DFT results

- HCOOH* → COOH* + H* on Rh(211) precovered with 5.6 Cl/nm², slab cell with a surface area of 1.07 nm²: rev-vdW-DF2 (remark: not checked against measurements; the layer rearranges into a higher form than its reference, and a lower one may exist) reaction energy with each species adsorbed separately -0.09 eV
- O split-off from surface-bound IrO(cod) on Ir(100), leaving Ir(cod)* and O*, cod: 1,5-cyclooctadiene: optB88-vdW//rev-vdW-DF2 (remark: this method puts whole depositions too far uphill) reaction energy with each species adsorbed separately -0.46 eV